{"formula": "Rb₂Pa₂NpSe₆", "sg": "#12", "xc": "r2SCAN+rVV10", "E_f [eV atom⁻¹]": -1.65}
{"formula": "Mn₃CoP₄", "sg": "#6", "xc": "r2SCAN", "principal component of the electric field gradient at the cobalt site [×10²¹ V/m²]": 1.34, "Co-site field-gradient asymmetry parameter": 0.39, "magnitude of e²qQ/h at the Co site [MHz]": 13.6, "highest nuclear quadrupole resonance frequency of cobalt [MHz]": 2.87}
{"formula": "CaYAsS", "sg": "R3m", "xc": "r2SCAN", "bulk-to-shear modulus ratio": 1.42, "v_l [km s⁻¹]": 5.64, "shear wave velocity [km s⁻¹]": 3.40, "v_m [km s⁻¹]": 3.76, "Debye characteristic temperature [K]": 387, "amorphous limit of the lattice thermal conductivity [W m⁻¹ K⁻¹]": 0.83}
{"formula": "Zr₄FeCoP₂", "sg": "#6", "xc": "r2SCAN", "net magnetic moment μ [μB per atom]": 0.00}
{"formula": "ZrTa₂Ru", "sg": "#71", "xc": "r2SCAN", "C11 [GPa]": 341, "C12 [GPa]": 154, "C13 [GPa]": 105, "C22 [GPa]": 340, "C23 [GPa]": 133, "C33 [GPa]": 308}
{"formula": "C₁₃H₁₂Cl₃N₃Zn", "sg": "#2", "xc": "r2SCAN+rVV10 shifted to the HSE06 gap", "n_∞": 1.99, "ε_inf": 3.95, "RI at 589 nm": 2.24, "long-wavelength birefringence": 0.807, "Δn(589 nm)": 1.298, "direct absorption edge (α = 1 μm⁻¹) [eV]": 2.47}
{"formula": "ScCoGa₂", "sg": "#62", "xc": "r2SCAN", "NN Co–Ga separation [angstrom]": 2.39, "NN Sc–Co separation [angstrom]": 2.68}
{"formula": "PbMn₂Br₆", "sg": "#12", "xc": "r2SCAN+U+rVV10", "convex hull distance ΔE_hull [meV atom⁻¹]": 31, "density ρ [g/cm^3]": 4.91, "formation energy with SOC [eV atom⁻¹]": -1.126}
{"formula": "Cs₂LiInP₂", "sg": "#72", "xc": "r2SCAN+rVV10", "mean Bader charge on cesium atoms [e]": 0.69, "mean Bader charge on lithium atoms [e]": 0.88, "mean Bader charge on indium atoms [e]": 0.78, "mean Bader charge on phosphorus atoms [e]": -1.52}
{"formula": "Hf2Rh5Sb", "sg": "Pbam", "xc": "r2SCAN", "density of electronic states at ε_F [per eV per atom]": 0.064}
{"formula": "SrCaGaGeN", "sg": "P21/m", "xc": "r2SCAN", "density-of-states mass of conduction electrons [m_e]": 1.9, "electron effective density of states (Nc) at 300 K [cm^-3]": 6.8e+19, "CB1–CB2 separation [eV]": 0.00, "m_h* [m_e]": 0.22, "valence band DOS mass [m_e]": 0.50, "effective density of states in the valence band at 300 K [cm^-3]": 8.9e+18}
{"formula": "Cs₅AgBi₂", "sg": "#166", "xc": "r2SCAN shifted to the HSE06 gap + spin-orbit coupling", "n_∞": 2.80, "ε_inf": 7.84, "RI at 589 nm": 3.32, "long-wavelength birefringence": 0.398, "Δn(589 nm)": 0.449, "direct absorption edge (α = 1 μm⁻¹) [eV]": 1.32}
{"formula": "Ti₂CuSi₄", "sg": "#63", "xc": "r2SCAN", "volume-normalised absorption cross-section of a small spherical particle in water over 400–700 nm [μm²/μm³]": 11, "volume-normalised absorption cross-section of a small spherical particle in water over 700–1350 nm [μm²/μm³]": 4.2}
{"formula": "ScTiPd₄", "sg": "#63", "xc": "r2SCAN", "interband imaginary permittivity ε″ at 3 eV": 21, "interband imaginary permittivity ε″ at 5 eV": 9.0}
{"formula": "NbS₄I", "sg": "#15", "xc": "r2SCAN+rVV10", "reflectivity for light of wavelength 450 nm [%]": 24, "reflectivity for light of wavelength 550 nm [%]": 21, "reflectivity for light of wavelength 633 nm [%]": 27, "reflectivity for light of wavelength 650 nm [%]": 28}
{"formula": "Sn₂Se₃S", "sg": "#31", "xc": "r2SCAN + spin-orbit coupling", "r2SCAN+SOC band gap [eV]": 0.82}
{"formula": "La₃CoBi", "sg": "#221", "xc": "r2SCAN+rVV10", "partial DOS of La 5d states at E_F per eV and La atom": 0.70, "partial DOS of La 4f states at E_F per eV and La atom": 0.084, "partial DOS of Co 3d states at E_F per eV and Co atom": 0.26, "partial DOS of Bi 6s states at E_F per eV and Bi atom": 0.011, "partial DOS of Bi 6p states at E_F per eV and Bi atom": 0.085}
{"formula": "ScB₂C₂", "sg": "#55", "xc": "r2SCAN", "interband imaginary permittivity ε″ at 3 eV": 5.4, "interband imaginary permittivity ε″ at 5 eV": 5.9}
{"formula": "Fe₃RhPt₂", "sg": "#123", "xc": "r2SCAN", "density of electronic states at ε_F [per eV per atom]": 0.55}
{"formula": "CsTl₄Sb₂", "sg": "#65", "xc": "r2SCAN+rVV10", "interband imaginary permittivity ε″ at 3 eV": 12, "interband imaginary permittivity ε″ at 5 eV": 4.3}
{"formula": "RbKCO₃", "sg": "#15", "xc": "r2SCAN", "principal component of the electric field gradient at the rubidium site [×10²¹ V/m²]": 6.98, "Rb-site field-gradient asymmetry parameter": 0.10, "magnitude of e²qQ/h at the Rb site [MHz]": 22.5, "highest nuclear quadrupole resonance frequency of rubidium [MHz]": 11.3, "principal component of the electric field gradient at the potassium site [×10²¹ V/m²]": 0.62, "K-site field-gradient asymmetry parameter": 0.52}
{"formula": "Sn₃B₄O₉", "sg": "#14", "xc": "r2SCAN", "NN B–O separation [angstrom]": 1.35, "NN Sn–O separation [angstrom]": 2.11}
{"formula": "La₃Ta₂N₅S₂", "sg": "#139", "xc": "r2SCAN + spin-orbit coupling", "SOC-induced valence-band spin splitting [meV]": 0.00, "linear spin-splitting coefficient for holes [eV Å]": 0.00, "conduction-electron spin splitting [meV]": 0.00, "spin-splitting coefficient α for conduction electrons [eV Å]": 0.00}
{"formula": "Mg₃Ag₃Zn₂Ga", "sg": "#189", "xc": "r2SCAN", "Ga 4p PDOS per atom integrated over occupied states": 3.3, "band center ε_4p − E_F of occupied Ga states [eV]": -2.93}
{"formula": "LaIn2Ge2", "sg": "P-3m1", "xc": "r2SCAN", "density of electronic states at ε_F [per eV per atom]": 0.37}
{"formula": "Sr₃Ni₂O₅", "sg": "#71", "xc": "r2SCAN+U", "energy offset between the first and second valence bands [eV]": 0.01}
{"formula": "CaPdIn", "sg": "#189", "xc": "r2SCAN", "colour parameter L*": 83, "CIE a*": 5, "b* (CIELAB color)": 16, "chroma (C*_ab)": 17}
{"formula": "HgBeS₂", "sg": "#115", "xc": "r2SCAN", "C11 [GPa]": 120, "C12 [GPa]": 35.0, "C13 [GPa]": 62.7, "C33 [GPa]": 121, "C44 [GPa]": 36.2, "C66 [GPa]": 20.7}
{"formula": "RbLaMnS₃", "sg": "#63", "xc": "r2SCAN+rVV10", "NN Mn–S separation [angstrom]": 2.35, "NN La–S separation [angstrom]": 2.88, "NN Rb–S separation [angstrom]": 3.40}
{"formula": "BaSr2In6O12", "sg": "P-6", "xc": "r2SCAN", "slope of E_g versus pressure [meV/GPa]": 41.5, "calculated change in band gap per unit volumetric strain [eV]": -5.88, "calculated volume deformation potential of the minimum direct band gap [eV]": -6.67, "hydrostatic bulk modulus [GPa]": 142}
{"formula": "Au₄SiSb", "sg": "#2", "xc": "r2SCAN", "Drude plasma energy ħΩ_p [eV]": 3.47, "v_F,rms [×10⁵ m/s]": 5.80, "ρλ [×10⁻¹⁶ Ω m²]": 25.4, "ħω_p,min [eV]": 3.11, "max. plasma freq. [eV]": 3.86, "ρλ along the most favorable axis [×10⁻¹⁶ Ω m²]": 21.1}
{"formula": "CaY2PuN4", "sg": "P2/m", "xc": "r2SCAN", "NN Pu–N separation [angstrom]": 2.30, "NN Y–N separation [angstrom]": 2.38, "NN Ca–N separation [angstrom]": 2.47}